First-principles data

We ran DFT-r2SCAN on Ni2LaGeAs [P4/nmm, #129] and found that its ε2 at 3 eV excluding the intraband (Drude) term is 10 and its ε2 at 5 eV excluding the intraband (Drude) term is 8.3.
We ran DFT-r2SCAN on Zn2LaSb2 [Cmcm, #63] and found that its ε2 at 3 eV excluding the intraband (Drude) term is 19 and its ε2 at 5 eV excluding the intraband (Drude) term is 6.9.
We ran DFT-r2SCAN on HfMnN2 [I4_1/amd, #141] and found that its ε2 at 3 eV excluding the intraband (Drude) term is 3.7 and its ε2 at 5 eV excluding the intraband (Drude) term is 6.3.
We ran DFT-r2SCAN on AlNiMgLa [Amm2, #38] and found that its ε2 at 0.5 eV excluding the intraband (Drude) term is 51, its ε2 at 0.75 eV excluding the intraband (Drude) term is 40, its ε2 at 1 eV excluding the intraband (Drude) term is 32, its ε2 at 1.25 eV excluding the intraband (Drude) term is 30, its ε2 at 1.5 eV excluding the intraband (Drude) term is 28 and its ε2 at 2 eV excluding the intraband (Drude) term is 25.
We ran DFT-r2SCAN on Y2Pt4InGa3 [P-4m2] and found that its ε2 at 3 eV excluding the intraband (Drude) term is 8.5 and its ε2 at 5 eV excluding the intraband (Drude) term is 7.4.
When PtCuAsS2 [Cmc2_1, #36] is calculated with DFT-r2SCAN, the ε2 at 3 eV excluding the intraband (Drude) term is 10 and the ε2 at 5 eV excluding the intraband (Drude) term is 7.5.
When Sr2NiGe [R3m] is calculated with r2SCAN+rVV10, the ε2 at 0.5 eV excluding the intraband (Drude) term is 71, the ε2 at 0.75 eV excluding the intraband (Drude) term is 28, the ε2 at 1 eV excluding the intraband (Drude) term is 24, the ε2 at 1.25 eV excluding the intraband (Drude) term is 10, the ε2 at 1.5 eV excluding the intraband (Drude) term is 13 and the ε2 at 2 eV excluding the intraband (Drude) term is 5.1.
When CuPtRhFe [F-43m, #216] is calculated with DFT-r2SCAN, the ε2 at 3 eV excluding the intraband (Drude) term is 17 and the ε2 at 5 eV excluding the intraband (Drude) term is 6.1.
When Ba4Se2IBr [P2/m] is calculated with r2SCAN+rVV10, the ε2 at 0.5 eV excluding the intraband (Drude) term is 10, the ε2 at 0.75 eV excluding the intraband (Drude) term is 3.5, the ε2 at 1 eV excluding the intraband (Drude) term is 1.5, the ε2 at 1.25 eV excluding the intraband (Drude) term is 0.75, the ε2 at 1.5 eV excluding the intraband (Drude) term is 0.54 and the ε2 at 2 eV excluding the intraband (Drude) term is 0.53.
When V2Nb [P6_3/mmc, #194] is calculated with DFT-r2SCAN, the ε2 at 0.5 eV excluding the intraband (Drude) term is 71, the ε2 at 0.75 eV excluding the intraband (Drude) term is 55, the ε2 at 1 eV excluding the intraband (Drude) term is 53, the ε2 at 1.25 eV excluding the intraband (Drude) term is 46, the ε2 at 1.5 eV excluding the intraband (Drude) term is 45 and the ε2 at 2 eV excluding the intraband (Drude) term is 40.
We ran DFT-r2SCAN on Au3Ir3RhLa8 [R-3m, #166] and found that its ε2 at 3 eV excluding the intraband (Drude) term is 14 and its ε2 at 5 eV excluding the intraband (Drude) term is 7.2.
We ran DFT-r2SCAN on HfRhIrCu [Pmmm] and found that its ε2 at 0.5 eV excluding the intraband (Drude) term is 41, its ε2 at 0.75 eV excluding the intraband (Drude) term is 33, its ε2 at 1 eV excluding the intraband (Drude) term is 24, its ε2 at 1.25 eV excluding the intraband (Drude) term is 14, its ε2 at 1.5 eV excluding the intraband (Drude) term is 16 and its ε2 at 2 eV excluding the intraband (Drude) term is 32.
We ran DFT-r2SCAN on AgAu4In [C2/m] and found that its ε2 at 3 eV excluding the intraband (Drude) term is 6.9 and its ε2 at 5 eV excluding the intraband (Drude) term is 4.4.
We ran DFT-r2SCAN on AlZn2Ni6 [P-62m, #189] and found that its ε2 at 0.5 eV excluding the intraband (Drude) term is 84, its ε2 at 0.75 eV excluding the intraband (Drude) term is 70, its ε2 at 1 eV excluding the intraband (Drude) term is 41, its ε2 at 1.25 eV excluding the intraband (Drude) term is 28, its ε2 at 1.5 eV excluding the intraband (Drude) term is 21 and its ε2 at 2 eV excluding the intraband (Drude) term is 15.
When AuEuAs [P6_3/mmc, #194] is calculated with DFT-r2SCAN, the ε2 at 0.5 eV excluding the intraband (Drude) term is 25, the ε2 at 0.75 eV excluding the intraband (Drude) term is 22, the ε2 at 1 eV excluding the intraband (Drude) term is 14, the ε2 at 1.25 eV excluding the intraband (Drude) term is 8.8, the ε2 at 1.5 eV excluding the intraband (Drude) term is 7.6 and the ε2 at 2 eV excluding the intraband (Drude) term is 13.
When BaSi [Cmcm] is calculated with DFT-r2SCAN, the ε2 at 0.5 eV excluding the intraband (Drude) term is 11, the ε2 at 0.75 eV excluding the intraband (Drude) term is 11, the ε2 at 1 eV excluding the intraband (Drude) term is 18, the ε2 at 1.25 eV excluding the intraband (Drude) term is 11, the ε2 at 1.5 eV excluding the intraband (Drude) term is 9.5 and the ε2 at 2 eV excluding the intraband (Drude) term is 12.